* aniline adsorbed on bare α-quartz SiO2(0001), closed by siloxane bridges, coverage 0.70 per nm², intact: HSE06-D3//r2SCAN+rVV10 (remark: not checked against measurements) E_ads (negative for stable adsorption) -0.59 eV